First-principles data

| Compound | Symmetry | System | Theory | Remark | Result |
|---|---|---|---|---|---|
| neutral S atom interacting with a neutral Pb atom in vacuum | - | zero of energy at infinitely separated atoms, lowest electronic state obtained | scalar-relativistic MP2 | not checked against measurements | interaction potential at an internuclear distance of 0.9 Å 242.6 eV |
| the reaction SiH3OC(CF3)(CHC(CF3)(O))* → hfac* + SiH3* on Ir(211) | - | hfac: hexafluoroacetylacetonate | harmonic transition-state theory on RPBE//rev-vdW-DF2 | it probably has a faster way to split; only an estimate, as no saddle converged; a reactant or product has no intact minimum; further bonds break past the saddle | log10 of the forward rate constant in s⁻¹ at 200 °C 10.4; log10 of the forward rate constant in s⁻¹ at 300 °C 10.8; log10 of the forward rate constant in s⁻¹ at 400 °C 11.1; log10 of the reaction probability per gas-surface collision at 300 °C -2.3 |
| reaction Ni(CO)4* → Ni(CO)3* + CO* on Al/Ni-terminated NiAl(110) precovered with 5.3 CH3 per nm² | - | 0.94 nm² of surface per periodic cell | harmonic transition-state theory on RPBE//rev-vdW-DF2 | the layer rearranges into a lower form than its reference; counts from the reactant's rearranged layer; the top may be too high, as its layer is in a higher form than the reactant's; may be too fast, as any rise to the separated fragments isn't counted; the reactant is unbound in this method, so this means little | log10 of the forward rate constant in s⁻¹ at 200 °C -3.4; log10 of the forward rate constant in s⁻¹ at 300 °C -1.0; log10 of the forward rate constant in s⁻¹ at 400 °C 0.6 |
| Al3Zr | Pm-3m | Zr on Al's site | r2SCAN + dilute-defect thermodynamics | not checked against measurements | low-T effective defect formation energy, E<sub>f</sub>^eff, for the on-stoichiometry crystal 1.02 eV |
| amorphous In-Ga-Zn oxide (In:Ga:Zn = 4:2:3) | - | H on metal at an O vacancy holding one H (charge -1; with two electrons trapped on metals) | LAK on r2SCAN geometries | such values missed their lab check, which had only other elements; a learned potential made the glass; most sites may ionize in a larger cell; some sites include a lasting rearrangement of the glass; most sites are probably less stable than at charge +1 | mean abs(C_Q) for ²H over 15 sites 0.062 MHz; min abs(C_Q) for ²H over 15 sites 0.027 MHz; maximum magnitude of the ²H quadrupolar coupling constant C_Q over 15 sites 0.091 MHz; SD (1σ) of abs(C_Q) for ²H over 15 sites 0.018 MHz; size of the quadrupole coupling C_Q of ²H (mean over the 4 sites where it's bonded to 1 Ga and 1 Zn) 0.073 MHz; size of the quadrupole coupling C_Q of ²H (mean over the 3 sites where it's bonded to 2 In) 0.058 MHz |
| O-covered Mo(110) (0.50 ML, threefold sites, 2×1) | - | C atom (bonded to H, O and C, and to Mo of the surface) of intact adsorbed benzaldehyde, areal coverage of 0.89 per square nanometer | RPBE ΔSCF on r2SCAN+rVV10 geometries | not checked against measurements | core-level C 1s binding-energy shift (relative to C bonded to H, O and C in gaseous benzaldehyde, after adding the adsorbate-free surface's work function) -3.64 eV |
| the reaction NH2NH* → NH2* + NH* on Hf/N-terminated HfN(100) | - | - | r2SCAN+rVV10//rev-vdW-DF2 | the same calculation in rev-vdW-DF2 missed its lab check; the program warned about an electronic state | barrier height from the adsorbed reactant to the transition state 0.71 eV |
| a-Si<sub>3</sub>N<sub>4</sub> slab terminated by NH<sub>2</sub> (4.3 nm⁻²) and NH (4.3 nm⁻²) | - | reaction [C4H7O2]* + MoCl5 → Cl* + [C4H7O2]MoCl4 at a full inhibitor layer of butanoic acid (bound by nPrCOOH + NH2* → C4H7O2* + NH3; 4.3 per nm²), less one molecule per cell,, cell footprint 1.16 nm² | r2SCAN+rVV10 | not checked against measurements; its edge-sharing tetrahedra may be unusually reactive; one patch of a glass that a learned potential made; the slab has a lower form | reaction energy with the products still adsorbed, referenced to the separated reactants -0.82 eV |
| gaseous Cu(C2H4) | - | name: (ethylene)copper | ωB97X-D3(BJ) | - | center–ligand internuclear distance R(Cu–C) 2.509 angstrom |
| clean Pt(111) | - | HfCl4 adsorbed on a full inhibitor layer of (dimethylamino)trimethylsilane (bound by SiMe3(NMe2) → SiC5H14N* + ½ H2; 1.8 per nm²), cell footprint 1.67 nm² | r2SCAN+rVV10 | it binds more strongly between the inhibitors | shortest distance from the molecule's Hf to an inhibitor's H 2.82 angstrom; elevation of the precursor's Hf above the highest non-hydrogen atom of the undisturbed layer 1.0 angstrom; net Bader charge on the adsorbed molecule -0.02 e |
| gas-phase reaction Sc(SMe)3 → Sc(SMe)2 + SMe | - | - | PBE0-D3(BJ) | not checked against measurements | bond dissociation energy at 298 K (as an enthalpy) 361.7 kJ mol⁻¹; ΔS of reaction at T = 298 K and p = 1 bar 159 J/(mol K) |
| gaseous Ga(dmae) | - | name: (2-dimethylaminoethoxo)gallium | ωB97M-V//ωB97X-D3(BJ) | - | Ga 4s contribution to the hole orbital after ionisation without geometry relaxation 41 %; Ga 4p contribution to the hole orbital after ionisation without geometry relaxation 18 %; O 2p contribution to the hole orbital after ionisation without geometry relaxation 16 %; N 2p contribution to the hole orbital after ionisation without geometry relaxation 11 %; C 2p contribution to the hole orbital after ionisation without geometry relaxation 5 %; r<sub>rms</sub> of the orbital vacated on vertical ionisation 2.0 angstrom |
| dissociation of adsorbed SiBr<sub>3</sub> into adsorbed SiBr<sub>2</sub> and adsorbed Br on the Si-terminated (021) surface of C49-TiSi<sub>2</sub> (indexed with a < c < b) | - | - | RPBE//rev-vdW-DF2 | the saddle is mainly another motion than the bond's breaking | barrier height from the adsorbed reactant to the transition state 0.35 eV |
| H-terminated Si(100)-(2×1) (one H per dimer atom) | - | band of the rock of CH3 bonded to C (mixed with the rock of CH2 bonded to two C; rock of CH2 bonded to C and Si; the 3rd highest in wavenumber of 3 such; one mode per cell) at the reacting site after the step Si-H* + Si(nPr)Cl3 → Si-Si(nPr)Cl2* + HCl, cell covering 1.2 square nanometres | r2SCAN+rVV10 | not checked against measurements; this method's intensities are noisy on Si and Ge, and weak ones by twofold or more; the product may have lower forms | per-cell infrared absorption intensity for light polarized normal to the surface 0.8 km/mol |
| breaking of the Si–C bond in Si(OH)<sub>3</sub>-CH<sub>2</sub>SiH<sub>3</sub> (model cluster for SiC or SiCO) by aqueous H<sub>3</sub>PO<sub>4</sub> | - | 3 additional explicit H₂O, etchant at 1 mol L⁻¹, alternative pathway (direct, no adduct) rather than the lowest found | LC-ωPBE-D3(BJ)/SMD//B3LYP-D4 | this method missed its lab check | Gibbs free energy barrier at 25 °C (largest rise from the reactants or any preceding minimum) 160.3 kJ mol⁻¹ |
| amorphous 1:3:2 indium-gallium-zinc oxide | - | Ga atom (bonded to 4 O; 3.26 Å from the defect) at an O vacancy holding one H (charge +1; as H on metal; the missing O was bonded to 2 In and 1 Ga; nearest metals Ga at 1.8 Å, In at 2.1 Å, In at 2.2 Å, Ga at 3.1 Å and Ga at 3.2 Å) | HSE06 on r2SCAN geometries | such values missed their lab check; a learned potential made the glass | ⁷¹Ga NMR quadrupolar coupling parameter C_Q 21.6 MHz |
| monoclinic hafnium oxide | No. 14 | silicon–fluorine complex (Si<sub>Hf</sub>–F<sub>i</sub>), charge -1, C1 symmetry, local vibrational mode: the 2nd highest of 4, mainly a stretch of O-Si | DFT (r2SCAN) | its lab check passed, but had no case like this | isotopic shift Δν in the harmonic approximation (³⁰Si relative to ²⁸Si at the Si atom of the defect) -12.7 1/cm; ¹⁶O → ¹⁸O isotope shift of the harmonic frequency for an O atom 1.60 Å from the defect Si atom -19.9 1/cm |
| gaseous MoOCl(OtBu)⁺ | - | doublet, cation of: (tert-butoxo)chlorooxomolybdenum | ωB97X-D3(BJ) | - | Hirshfeld charge on Mo 1.03 e; q<sub>Hirshfeld</sub>(terminal O on central Mo) -0.21 e; Hirshfeld charge on Cl -0.03 e; t-butoxide ligand charge (Hirshfeld) 0.22 e; Hirshfeld spin population on the Mo atom 0.92; integrated spin density on the monoatomic O ligand of the central Mo (Hirshfeld partitioning) 0.01 |
| gaseous RuH2(CO) | - | name: carbonyldihydridoruthenium | binary-encounter-Bethe (BEB) theory on Hartree-Fock orbitals with an ωB97M-V threshold | not checked against measurements; Hartree-Fock's electronic state may differ from DFT's | total ionization cross section at an incident electron energy of 10 eV 0.176 Å²; total ionization cross section at an incident electron energy of 12 eV 0.626 Å²; total ionization cross section at an incident electron energy of 15 eV 1.93 Å²; total ionization cross section at an incident electron energy of 20 eV 3.93 Å²; total ionization cross section at an incident electron energy of 30 eV 6.78 Å²; total ionization cross section at an incident electron energy of 50 eV 9.00 Å² |
| amorphous SiO<sub>2</sub> surface with OH at an areal density of 4.1 nm⁻² | - | surface O atom (bonded to Si, and to Si of the adsorbate; 0.4 Å below the adsorbate-free surface's top heavy atom) beside the adsorbed product of the step O-H* + SiMe3(OEt) → O-SiMe2(OEt)* + CH4, areal coverage of 0.69 per square nanometer | HSE06 ΔSCF on r2SCAN+rVV10 geometries | its lab check passed, but had no case like this; one small patch, and a learned potential made the glass; the surface is metastable, as it has a lower form; the product may have lower forms | oxygen 1s ionisation energy referred to the adsorbate-free surface's vacuum level after calibration against a single measured line 537.74 eV; O 1s relative binding energy (substrate line set to zero) -0.43 eV |
| polar orthorhombic (Pca21) HfO<sub>2</sub> with Tb on 12.5% of the cation sites and compensating vacancies on 3.12% of the O sites | - | fully relaxed Hf<sub>28</sub>Tb<sub>4</sub>O<sub>62</sub> supercell, one special quasi-random structure | DFT (r2SCAN) | not checked against measurements | Hill-averaged bulk modulus 204 GPa; G<sub>VRH</sub> 92 GPa |
| clean Ru(0001) | - | 1-hexene adsorbed, cell footprint 1.01 nm² | optB88-vdW//r2SCAN+rVV10 | not checked against measurements | molecular adsorption energy (negative if bound) -1.66 eV |
| wurtzite AlN co-doped with Mg (37.5% of cation sites) and Mo (12.5% of cation sites) | - | fully relaxed Al<sub>24</sub>Mg<sub>18</sub>Mo<sub>6</sub>N<sub>48</sub> supercell, one special quasi-random structure | r2SCAN+rVV10 | an electronic state is unsure | crystal density 3.497 g/cm3 |
| SiH3SiHSiH3 adsorbed on Si-terminated CoSi2(111) precovered with 16.1 Si per nm² | - | 1.12 nm² cell | r2SCAN+rVV10//rev-vdW-DF2 | the same calculation in rev-vdW-DF2 missed its lab check on clean surfaces | E<sub>form</sub> using SiH<sub>4</sub> gas and H<sub>2</sub> gas as references -0.98 eV |
| amorphous In-Zn mixed oxide with a molar In-to-Zn ratio of 1:3 | - | Zn atom (bonded to 4 O; 3.19 Å from the defect) at an O vacancy holding one H (charge +1; as H on metal; the missing O was bonded to 1 In and 3 Zn; nearest metals Zn at 2.0 Å, Zn at 2.0 Å, In at 2.4 Å, Zn at 2.4 Å and Zn at 3.2 Å) | DFT (r2SCAN) | such values missed their lab check; a learned potential made the glass | ⁶⁷Zn quadrupolar coupling constant C_Q 21.0 MHz; η<sub>Q</sub> 0.87 |
| a free-standing (0001) film of 7 cation layers cut from wurtzite (P63mc) AlN | - | 2×2 cell, with 3 × (OH⁻ added on the positive face and H⁺ added on the negative face) per 33 Å² cell | r2SCAN+rVV10 | not checked against measurements | percent change in the distance between cation planes 1 and 2 with respect to the bulk (counting from the positively polarized surface) 8.6 %; percent change in the distance between cation planes 2 and 3 with respect to the bulk (counting from the positively polarized surface) 0.3 %; percent change in the distance between cation planes 3 and 4 with respect to the bulk (counting from the positively polarized surface) 0.5 %; percent change in the distance between cation planes 4 and 5 with respect to the bulk (counting from the positively polarized surface) 0.5 %; percent change in the distance between cation planes 5 and 6 with respect to the bulk (counting from the positively polarized surface) 0.5 %; percent change in the distance between cation planes 6 and 7 with respect to the bulk (counting from the positively polarized surface) 0.6 % |
| one F atom replacing one O atom in amorphous In-Ga-Zn oxide (In:Ga:Zn atomic ratio 1:1:4) | - | averaged over sites, Fermi level at E<sub>C</sub>, chemical potentials from ½F<sub>2</sub> and ½O<sub>2</sub> | hybrid DFT (HSE06) | a learned potential made the glass; not checked against measurements; some of its traps are shallow in r2SCAN, and may ionise in a larger cell | energy of formation for charge state -1 0.70 eV |
| adsorbed Rh atom on Al/Rh-terminated RhAl(110) (CsCl type) | - | bulk-truncated surface | DFT (r2SCAN) | not checked against measurements; uses lower magnetic states in which it wasn't relaxed | ΔE<sub>f</sub>^eff vs. stoichiometric bulk at 300 °C 2.05 eV |
| gaseous LaCp | - | name: (cyclopentadienyl)lanthanum | ωB97M-V//ωB97X-D3(BJ) | a ground state's spin is unsure; spin-contaminated; not a one-electron transition, so may not be a spectrum's first strong band | La 6s contribution to the hole orbital after ionisation without geometry relaxation 65 %; La 5d contribution to the hole orbital after ionisation without geometry relaxation 28 %; share of the vertical-ionization hole orbital not accounted for by the isolated atoms' occupied shells 6 %; r<sub>rms</sub> of the orbital vacated on vertical ionisation 2.4 angstrom |
| elementary step Ti(CH<sub>2</sub>)Cl<sub>3</sub>* → TiCl<sub>3</sub>* + CH<sub>2</sub>* on TiN(100) with mixed N/Ti termination | - | - | rev-vdW-DF2 | an earlier saddle may be higher | titanium-carbon distance in the activated complex (bond being broken) 3.60 angstrom; abs(ν<sub>imag</sub>) at the TS, rigid slab 388 1/cm; Bader charge on the adsorbate in the transition state (net) -0.50 e; ΔE<sub>ZPE</sub>‡ for the forward reaction 0.02 eV |
| the reaction Mo(N(CH3)2)(NH3)* → Mo(N(CH3)2)(NH2)* + H* on Mo/N-terminated β-Mo2N(001) | - | - | RPBE//rev-vdW-DF2 | this method puts whole depositions too far uphill | ΔE<sub>r</sub> (each adsorbed species calculated separately) -0.85 eV |
| amorphous InGaZnO4 | - | Zn atom (bonded to 5 O; 2.44 Å from the defect) at interstitial H (charge -1; as a hydroxyl; nearest metals Ga at 2.3 Å, Ga at 2.4 Å, Zn at 2.4 Å, In at 2.6 Å and Zn at 2.7 Å) | DFT (r2SCAN) | not checked against measurements; a learned potential made the glass; it may ionize in a larger cell; metals trap two of the electrons, and in HSE06 such forms are almost never as stable as charge +1; includes a lasting rearrangement of the glass; without the cell's charged background, about 0.2 eV higher per unit of positive charge; with the core hole its sign may differ | ΔE<sub>B</sub>(Zn 1s, initial state) with respect to the pristine-film Zn average -0.11 eV; defect-induced initial-state shift in the Zn 1s binding energy of the same atom 0.13 eV |